{"formula": "CuAu-I ordered InGaAs2", "case": "Hf hopping between interstitial positions, an ordered alloy, path: the lowest for long-range travel within one plane, charge +2", "xc": "GGA-PBEsol", "remark": "a rival form or path lies close; not checked against measurements", "minimum eigenvalue of ΔP_ij = P_ij(saddle) − ⟨P_ij(ground state)⟩, averaged over orientations, P being the elastic dipole tensor (positive for expansion) [eV]": -7.4, "intermediate principal component of the activation elastic dipole, saddle point minus orientation-averaged ground state (positive if it expands the crystal) [eV]": -5.2, "largest eigenvalue of ΔP_ij = P_ij(saddle) − ⟨P_ij(ground state)⟩ averaged over orientations (positive for lattice expansion) [eV]": -0.9}
{"formula": "acid dissociation [VO(O2)(OH)2]⁻ ⇌ [VO2(O2)(OH)]²⁻ + H⁺ in aqueous solution", "case": "ligand, in any protonation state: peroxide", "xc": "ωB97M-V/C-PCM//B3LYP-D4 with no outer waters and a literature proton hydration energy", "remark": "the same calculation in ωB97M-V/SMD missed its lab check", "pKa value at 25 °C": 15.5}
{"formula": "free-standing (100) nanosheet of β-Ga2O3 (C2/m) containing 6 layers of cations", "case": "indexed on a 12.2 × 3.0 × 5.8 Å cell, 2×1 cell, with 1 × (3 O replaced by 2 N) on each face per 35 Å² cell", "xc": "PBEsol on r²SCAN+rVV10 geometries", "remark": "not checked against measurements", "surface energy (mean of both faces, relative to the crystal and free NH3 and H2O at 0 K) [J m⁻²]": 2.4, "energy relative to the bulk β (C2/m) phase and free NH3 and H2O at 0 K [meV per cation]": 441.9, "reaction energy per 3 O replaced by 2 N in the bare film, consuming NH3 and releasing H2O (negative if favorable) [eV]": 4.001, "absolute vacuum-level difference between the two surfaces [eV]": 0.00}
{"formula": "Mo", "sg": "Im-3m", "case": "free-standing 4.01 nm thick (110) film, 18 atomic layers", "xc": "PBEsol on rescaled r²SCAN geometries", "remark": "this method missed its lab check on elements' work functions", "Φ [eV]": 4.67}
{"formula": "amorphous Ga-Zn-O with Ga:Zn = 1:5", "case": "O atom (bonded to 1 Ga and 2 Zn; 3.09 Å from the defect) at an O vacancy (charge +2; the missing O was bonded to 1 Ga and 2 Zn; nearest metals Zn at 2.3 Å, Zn at 2.6 Å, Zn at 2.7 Å, Zn at 2.7 Å and Ga at 3.1 Å)", "xc": "r²SCAN", "remark": "not checked against measurements; a learned potential made the glass; includes a lasting rearrangement of the glass; without the cell's charged background, about 0.2 eV higher per unit of positive charge; with the core hole its sign may differ", "initial-state O 1s core-level binding energy shift relative to the O average in the defect-free film [eV]": -0.35, "initial-state O 1s core-level binding energy shift relative to the same atom in the defect-free structure [eV]": 0.17}
{"formula": "the aqueous reaction HCl + Si(OH)3(OGa(OH)2(H2O)) → Si(OH)4 + GaCl(OH)2(H2O)", "case": "undissociated molecules at 1 mol/L in pure water, no explicit solvent", "xc": "r²SCAN-D4/SMD//B3LYP-D4", "remark": "checked against only a few measurements", "free energy of reaction ΔG_r (T = 25 °C) [kJ/mol]": -52.5}
{"formula": "layered hexagonal Al0.75Sc0.25N doped with 8.33 cat% La, held flat", "case": "wz (0001) in-plane lattice, ε_∥ = -2%, 1 SQS, Al32Sc12La4N48", "xc": "LDA", "remark": "not checked against measurements", "lattice parameter a [Å]": 3.206, "lattice constant c [Å]": 4.645}
{"formula": "W on Ga's site with added H near the interface of amorphous SiO2 on amorphous InGaZnO4 (model 2)", "case": "2.5 Å into the amorphous InGaZnO4 from interface 1", "xc": "HSE", "remark": "one site in one model; one charge is only metastable; the glass itself may hold the carrier; the passivant doesn't stay bonded at the defect; includes a wider rearrangement of the stack; its depth differs with its charge; this method missed its lab check", "thermodynamic charge-state transition energy (+1/0) measured from the valence band top of amorphous InGaZnO4 [eV]": 3.43}